monoclinic HfO2 (P21/c), Al on Hf's site next to Sc on Hf's site, charge -1, spin 1/2, about C1 symmetry, nucleus: Hf with 7 O at 2.03 to 2.29 Å, 2.12 Å from the atom with the most spin by HSE06 (remark: this charge is never the stable one; the isotropic part lacks core polarization) => Hf-177 isotropic HFCC -23.5 MHz, dipolar ¹⁷⁷Hf hyperfine coupling constant T (A∥ = a_iso + 2T) 0.74 MHz